* AlSb in F-43m, Sb primary knock-on atom (PKA), primary knock-on atom with 4 bonds to Al, given 14.3 eV of kinetic energy along [0.17 -1 0.01], 48° from head-on with a bonded neighbor, aimed 1.8 Å wide of the Al atom 4.8 Å ahead, one 144-atom simulation at 0 K: RPBE on r2SCAN geometries (remark: not checked against measurements) energy stored in the relaxed damage 6.21 eV
* WS2, W primary knock-on atom (PKA), 2H polytype (6 S neighbours), 150-atom box at 0 K on the r2SCAN+rVV10 lattice, knock-on velocity parallel to [-1 0.5 0.5 0.29], 24° from head-on at a bonded neighbour, clearing the S atom 2.2 Å ahead by 1.0 Å: r2SCAN molecular dynamics (remark: not checked against measurements) energy stored in the relaxed damage (after a recoil of 20.6 eV) 9.57 eV
* WSe2, Se primary knock-on atom (PKA), 2H, PKA with 3 W neighbours, 150 atoms, T = 0 K, r2SCAN+rVV10 lattice, ≈3° from one bond vector, heading into that neighbour, 3° from the closest bond vector, θc = 46°, passing 0.1 Å from the W atom 2.5 Å ahead, one run with E_PKA = 35.7 eV: PBEsol on r2SCAN geometries (remark: not checked against measurements) energy stored in the relaxed damage 8.70 eV
* BN, B primary knock-on atom (PKA), hexagonal BN structure, atom with 3 N neighbours, 192 atoms at 0 K, lattice from r2SCAN+rVV10, recoil direction [-0.46 -0.54 1 -0.4] (46° from a bond), passing 1.0 Å from the N atom 1.0 Å along the path: r2SCAN molecular dynamics (remark: not checked against measurements) energy stored in the relaxed damage (after a recoil of 24.8 eV) 13.16 eV
* GaN in P63mc, recoiling N atom, wurtzite structure, bonded to 4 Ga, 192-atom cell at 0 K, kicked along [0.45 -1 0.55 0.56], 32° from pointing at a bonded neighbour, on a line that passes 1.0 Å from the Ga atom 1.6 Å ahead, one trajectory after a recoil of 15.7 eV: HSE06 on r2SCAN geometries (remark: not checked against measurements) energy stored in the relaxed damage 7.42 eV
* Sb2Te3, recoiling Te atom, tetradymite structure, bonded to 3 Sb, 140-atom cell at 0 K, at r2SCAN+rVV10's lattice, kicked about 3° off [10-10], 64° from pointing at a bonded neighbour, on a line that passes 1.8 Å from the Sb atom 4.9 Å ahead, one trajectory after a recoil of 8.29 eV: PBEsol on r2SCAN geometries (remark: not checked against measurements) energy stored in the relaxed damage 2.95 eV
* GaP in F-43m, P primary knock-on atom (PKA), primary knock-on atom with 4 bonds to Ga, given 15.7 eV of kinetic energy along [1 0.08 0.09], 55° from head-on with a bonded neighbor, aimed 1.4 Å wide of the Ga atom 4.3 Å ahead, one 144-atom simulation at 0 K: HSE06 on r2SCAN geometries (remark: not checked against measurements) energy stored in the relaxed damage 7.58 eV
* InGaZnO4, O primary knock-on atom (PKA), layered Ga/Zn-ordered phase, axes b < a < c, first shell 2 Ga and 2 Zn, N = 182, 0 K, initial velocity along [1 -0.3 -0.75], 42° from the nearest neighbour bond, O atom 2.6 Å along the track at 0.3 Å impact parameter: r2SCAN molecular dynamics (remark: not checked against measurements) energy stored in the relaxed damage (after a recoil of 24.8 eV) 5.97 eV
* Si2N2O, Si primary knock-on atom (PKA), sinoite, lattice a > b > c, PKA coordinated by 3 N + 1 O, 200 atoms, T = 0 K, launched ≈3° off [100], 59° off the direction to a bonded neighbour, its line missing the N atom 0.9 Å ahead by 1.5 Å, E_PKA = 51.4 eV, one trajectory: RPBE on r2SCAN geometries (remark: not checked against measurements; run without spin, though a magnetic state lies lower) energy stored in the relaxed damage 17.86 eV
* HfO2, recoiling O atom, monoclinic baddeleyite structure, axes a < b < c, β = 99°, bonded to 3 Hf, 192-atom cell at 0 K, kicked along [1 -0.98 0.34], 17° from pointing at a bonded neighbour, on a line that passes 0.6 Å from the Hf atom 2.0 Å ahead, one trajectory after a recoil of 42.8 eV: RPBE on r2SCAN geometries (remark: not checked against measurements) energy stored in the relaxed damage 4.89 eV
* AlF3, F primary knock-on atom (PKA), α-AlF3, 2 Al neighbours, 176-atom supercell at 0 K, PKA direction ≈3° from [0001], 54° from the closest bond direction, impact parameter 0.8 Å with the F atom 4.1 Å ahead, single trajectory at E_PKA = 15.7 eV: HSE06 on r2SCAN geometries (remark: not checked against measurements) energy stored in the relaxed damage 5.47 eV
* SiO2, Si primary knock-on atom (PKA), α-quartz type, PKA coordinated by 4 O, 180-atom supercell, 0 K, recoil direction [-0.06 -0.94 1 0.29], 48° from the direction to a bonded neighbor, impact parameter 1.2 Å with the O atom 1.1 Å ahead, PKA energy 35.7 eV, single trajectory: RPBE on r2SCAN geometries (remark: not checked against measurements) energy stored in the relaxed damage 11.72 eV